Calculated properties

ordered Hf0.5Zr0.5O2 in Pc, Ta_{Hf}-H_{i} associate, total magnetic moment 0 μB for q = 0 and 1 μB for q = -1, metastable configuration at q = -1 / HISS (remark: the host also self-traps holes; such values missed their lab check) / emission FWHM at 0 K for hole capture in charge state -1 0.57 eV
zinc blende GaAs in F-43m, Nb_{Ga} center, lowest-energy configuration for each charge state / HSE06 / ΔE_f (q = +1, E_F = E_VBM) at a hydrostatic volume change ΔV/V_0 = -1.5% 61 meV / ΔE_f (q = +1, E_F = E_VBM) at a hydrostatic volume change ΔV/V_0 = +1.5% -58 meV / ΔE_f at -2% biaxial strain in the (001) plane, lowest-energy defect orientation, q = +1, E_F = E_VBM 116 meV / ΔE_f at +2% biaxial strain in the (001) plane, lowest-energy defect orientation, q = +1, E_F = E_VBM 12 meV / strain-induced shift in formation energy for the lowest-energy defect orientation, uniaxial stress along [110], -1% strain, q = +1, E_F = E_VBM 69 meV / strain-induced shift in formation energy for the lowest-energy defect orientation, uniaxial stress along [110], +1% strain, q = +1, E_F = E_VBM 4 meV
α-cristobalite SiO2(101) with 4.9 single silanols per nm², band of the rock of CH2 bonded to two C (mixed with the skeletal bend at Ir bonded to four C and two O; Ir-C stretch of CH bonded to two C and Ir; the 5th highest in wavenumber of 5 such; one mode per cell) at the reacting site after the step O-H* + Ir(EtCp)(cod) → O-Ir(cod)* + EtCpH (cod = 1,5-cyclooctadiene), 1.6 nm² cell / PBEsol (remark: such values missed their lab check in r2SCAN+rVV10; another conformer than in r2SCAN+rVV10; the product may have lower forms; less sure, as it couples to atoms that were held) / ν̃_harm 407 cm^-1
cubic Sc2O3, Al_{Sc}-H_{i} associate, charge +1, on the Sc site with 6 O at 2.12 Å, atom: O with 1 H at 0.99 Å, 1 Al at 2.06 Å, 3 Sc at 2.24 to 2.39 Å and 1 O at 2.60 Å, 1.0 Å from the defect / HSE06 ΔSCF on r²SCAN geometries (remark: such values missed their lab check) / O 1s core-level binding energy shift from the defect-free crystal 2.46 eV
gas-phase dissociation Ti(OMe)4(AsH3)⁻ (in loosely held pieces) → Ti(OMe)4⁻ + AsH3 / ωB97M-V//ωB97X-D3(BJ) (remark: not checked against measurements) / reaction energy for dissociation at 0 K 0.26 eV
periclase (MgO), Tc_{Mg} center, charge +3, spin 1, about D4h symmetry, nucleus: Tc with 6 O at 1.93 to 2.01 Å, part of the defect and with the most spin / PBEsol on HSE06 geometries (remark: not checked against measurements) / ⁹⁹Tc quadrupole coupling χ = eQV_zz/h 30.3 MHz
splitting of the silicon model compound SiHF2-SiH3 at the Si-Si bond by HF in water, explicit solvation by 3 further H2O, 1 mol dm⁻³ etchant, by an associative mechanism / ωB97M-V/C-PCM//B3LYP-D4 (remark: this method missed its lab check) / free energy of the product complex with respect to the isolated reactants at 25 °C -103.9 kJ/mol
In_Hf defect near the interface between amorphous HfO2 and the amorphous In3GaZn2O8 beneath it, a-HfO2 side of interface 2, 1.2 Å in, bonded to 6 O, E_F = E_VBM of amorphous In3GaZn2O8, against elemental tetragonal In and hcp Hf / HSE06 (remark: one site in one model; a hybrid's energy for a metal is a doubtful reference; not checked against measurements) / formation energy of the defect with charge q = +1 6.35 eV / formation energy of the defect with charge q = 0 7.92 eV / formation energy of the defect with charge q = -1 8.91 eV
TaC in Fm-3m, Sb_{Ta} center, rich limits from the elemental reference phases or the onset of spontaneous vacancy formation, neglecting secondary compound phases / RPBE on r²SCAN geometries (remark: not checked against measurements) / Sb impurity formation energy in the Ta-rich limit, referenced to bulk Sb 5.29 eV / Sb impurity formation energy in the C-rich limit, referenced to bulk Sb 4.87 eV
the reaction Al(N(CH3)2)3* → Al(N(CH3)2)2* + N(CH3)2* on Al-terminated Ni2Al3(10-11) / harmonic transition-state theory on r²SCAN+rVV10//rev-vdW-DF2 (remark: the same calculation in rev-vdW-DF2 missed its lab check on barriers) / log₁₀ of the forward rate constant k_f (s⁻¹) at 200 °C 4.5 / log₁₀ of the forward rate constant k_f (s⁻¹) at 300 °C 6.0 / log₁₀ of the forward rate constant k_f (s⁻¹) at 400 °C 7.1 / log10 of the reverse reaction rate per site in s⁻¹ at unit coverages and 300 °C 4.3 / common logarithm of the reaction probability per molecule striking the surface from the gas at 300 °C 0.0
gaseous Cu(hfac)2, name: bis(hexafluoroacetylacetonato)copper / B2GP-PLYP-D3(BJ)//ωB97X-D3(BJ) (remark: not checked against measurements; a ground state's spin is unsure) / adiabatic ionization energy 9.68 eV
IrSi in Pnma, Pd migration by the vacancy mechanism, on Ir's site, paired with a vacancy of Ir, axes b < a < c / RPBE on r²SCAN geometries (remark: not checked against measurements) / binding energy of the solute–vacancy pair (positive values mean binding) 0.02 eV
polar orthorhombic (Pca21) Hf0.5Zr0.5O2 with Zn on 6.25% of the cation sites and W on 6.25% of the cation sites, cell relaxed to zero stress, single Hf14Zr14Zn2W2O64 SQS, all units switched together through Pbcm, oxygen penetrating the cation planes / HSE06 on r²SCAN+rVV10 geometries / computed VBM–CBM gap (at the transition state) 3.83 eV
AlSb in F-43m, W on Al's site, charge +1, 2 unpaired electrons, no free-carrier scattering, 1e20 defects/cm³ / r²SCAN + T-matrix and Boltzmann transport (remark: this method missed its lab check on dopants that give free carriers; the defect's scattering is probably a little low; leaves out scattering by the defect's spin or reorientation) / average phonon-defect scattering rate at 0.5 THz 0.16 ns⁻¹ / average phonon-defect scattering rate at 1 THz 4.6 ns⁻¹ / average phonon-defect scattering rate at 1.5 THz 85 ns⁻¹ / average phonon-defect scattering rate at 2 THz 58 ns⁻¹ / average phonon-defect scattering rate at 3 THz 50 ns⁻¹
Al at the Σ9 (114)[1-10] symmetric tilt grain boundary in fcc Ir, substituting for Ir, 3.19 solute atoms per nm² / PBEsol + Landauer transport (remark: the same calculation in r2SCAN missed its lab check on pure metals' clean boundaries; a lower structure may exist; may not be converged) / ΔRA relative to the clean boundary 0.097 fΩ m² / RA 0.639 fΩ m² / mean electron reflectance 56.9 % / ballistic Landauer conductance per unit area 0.8898 ×10¹⁵ S/m²
a free-standing (001) film of 6 cation layers cut from antipolar orthorhombic (Pbca) ZrO2, indexed on a 10.1 × 5.3 × 5.1 Å cell, bare, doped with 2 La for Zr and 1 O vacancy per 53 Å² cell, dopants in the second cation layer / r²SCAN+rVV10 (remark: not checked against measurements) / average effective coordination number of La 8.0 / mean La bond distance 2.484 Å / average atoms-in-molecules (AIM) charge on lanthanum 2.16 e / shortest La–La distance 4.60 Å / minimum La–oxygen vacancy separation 1.39 Å / bond-vector change averaged over bonds far from the dopants 0.03 Å